Computed values

According to r2SCAN, B20 MnSi (space group P213) has a magnetic moment per atom of 1.01 Bohr magnetons per atom. In experiments on it, the saturation moment per atom is 0.2 μB (B20, spontaneous moment per Mn; helimagnetic in zero field). At the PBEsol level, Cr2GaN (space group R3m) (spins ferromagnetic) shows a magnetic moment per atom of 0.15 Bohr magnetons per atom. At the vdW-DF-C09 level, Ti<sub>2</sub>O<sub>3</sub> (space group Ia-3) shows a magnetic moment per atom of 0.35 Bohr magnetons per atom. At the r²SCAN+rVV10 level, FeNb<sub>2</sub>S<sub>6</sub> (space group Cc) shows a magnetic moment per atom of 0.06 Bohr magnetons per atom. According to MS-B86bl, Ru<sub>5</sub>Mn<sub>3</sub> (space group I4/mmm) (remark: not the ground state) has a magnetic moment per atom of 0.49 Bohr magnetons per atom. At the HISS level, D019 MoCo<sub>3</sub> shows a magnetic moment per atom of 1.47 Bohr magnetons per atom. According to TASK, Co<sub>12</sub>Ag<sub>3</sub>Pd (space group P-6m2) has a magnetic moment per atom of 1.39 Bohr magnetons per atom. At the SCAN+rVV10 level, MgCo2 (space group Fd-3m) shows a magnetic moment per atom of 1.07 Bohr magnetons per atom. According to LDA, ScRu<sub>2</sub>Co (space group P4/mmm) has a magnetic moment per atom of 0.00 Bohr magnetons per atom. At the r2SCAN level, Ni<sub>7</sub>Cu<sub>2</sub> (space group P-31m) shows a magnetic moment per atom of 0.50 Bohr magnetons per atom. At the LDA+SOC level, Pd2 Si2 U1 (space group I4/mmm) (+1.2% biaxial strain in the (001) plane) shows a magnetic moment per atom of 0.00 Bohr magnetons per atom. At the LDA level, FeNi5 (space group P4/mmm) shows a magnetic moment per atom of 0.90 Bohr magnetons per atom.